First-principles data

gas-phase N2H4 activation by Ir(CH2CHCH2)(CO)3 through oxidative addition to yield Ir(CH2CHCH2)(NH2)2(CO)3 by ωB97X-D3(BJ) -> Hirshfeld atomic charge q(Ir) in the product 0.25 e